Computed values

[r2SCAN+rVV10] PtSe2 on HfS2: binding energy = 14.2 meV/Å², spacing = 3.40 Å, interface dipole = -0.0452 eV
[r2SCAN+rVV10 with HSE06 band edges] trigonal Sc2C(01-11) on a monoclinic Y2SiO5(10-1) substrate (remark: this method failed a lab check: a barrier's change between two metals on one substrate): electron barrier = 1.32 eV, hole barrier = 5.24 eV
[r2SCAN+rVV10] tetragonal CdAs2(100) on top of tetragonal Sr4P2O(101): work of separation = 1.28 J/m², shortest distance across = 2.48 Å, interface dipole = 1.44 eV
[r2SCAN+rVV10 with HSE06 band edges] monolayer PdS2 on Cu(111) (remark: the sheet didn't stay whole; this method failed a lab check: a barrier's change between two contacts, against spectra): electron barrier = 0.652 eV, hole barrier = 1.58 eV
[r²SCAN] TlLaF4 in P4/mmm, (103) facet: surface energy = 0.29 J/m²
[r2SCAN+rVV10 with HSE06 band edges] orthorhombic Ag2BaSnSe4(001)/cubic C(110) heterointerface: valence offset (film less substrate) = 1.47 eV, conduction offset (film less substrate) = -2.96 eV
[r2SCAN+rVV10] monoclinic Ta2O5(110) on top of orthorhombic PtO2(100): work of separation = 1.37 J/m², shortest distance across = 2.00 Å, interface dipole = -0.697 eV
[r2SCAN+rVV10 with HSE06 band edges] half-Heusler LiZnP(110)/tetragonal Bi2OS2(001) heterointerface: valence offset (film less substrate) = 0.864 eV, conduction offset (film less substrate) = 1.78 eV
[r2SCAN+rVV10 with HSE06 band edges] cubic GeTe(110)/cubic ZrO2(110) heterointerface, lattice match 3: valence offset (film less substrate) = 4.59 eV, conduction offset (film less substrate) = -0.127 eV
[HSE06 + SOC] MgS1−xSex (x = 0.5625)–HgxZn1−xSe (x = 0.3125) heterointerface, coherently strained to (001)-oriented InP: electron barrier from the first layer into the second = -1.31 eV, hole barrier from the first layer into the second = -1.21 eV, theoretical first layer's gap = 3.73 eV, theoretical second layer's gap = 1.21 eV
[r2SCAN+rVV10 with HSE06 band edges] vertical CdI2/HfSeS heterostructure of monolayers (remark: this method failed a lab check: barrier for holes): hole barrier from the lower sheet into the upper = 0.526 eV
[r2SCAN+rVV10] body-centered tetragonal In(101) on top of monoclinic Al2O3(100) (remark: this method failed a lab check: work of separation): work of separation = 0.357 J/m²
[r2SCAN+rVV10] monolayer WSSe (S side down) on Zn(10-10): change of vacuum level on adding the sheet = -0.514 eV
[r2SCAN+rVV10] P63mc GaN(11-20) on I4/mcm Ba3SiO5(110): work of separation = 1.73 J/m², shortest distance across = 1.90 Å, interface dipole = 2.64 eV
[r2SCAN+rVV10] cubic CoAl(110) on top of orthorhombic Bi2S3(100): shortest distance across = 2.24 Å, interface dipole = 0.563 eV
[r2SCAN+rVV10 with HSE06 band edges] R-3m PtCoO2(0001) on Fd-3m MgIn2S4(100) (remark: this method failed a lab check: a barrier's change between two metals on one substrate): electron barrier = 1.12 eV, hole barrier = 1.61 eV